Simulation summary

Crystal; Symmetry; System; Method; Remark; Substitution energy [eV]
In2AlBP4; Amm2; Pb substituting for Al, 1 in 4; DFT-PBEsol; doubtful; 2.24